Computed values

rhombohedral Ni5Cr(PO4)6 (R3) / r²SCAN+U / calculated minimum vertical gap between the valence and conduction bands 0.30 eV